Calculated properties

crystal; symmetry; system; method; result
HgSrO2; R-3m; start: r²SCAN; GW (G0W0@r²SCAN); computed band-gap energy 4.6 eV
CsSbO3; R-3; -; DFT-r2SCAN; "mass density 5.03 g cm⁻³; energy above the lowest-energy combination of other phases -9 meV per atom; cohesive energy 4.06 eV/atom"
PbNiSc; Pnma; -; DFT-r2SCAN; cell volume per atom 19 A^3/atom
Sc2BO3F3; P321; -; DFT-HSE06; magnetization M 0.0 μB per atom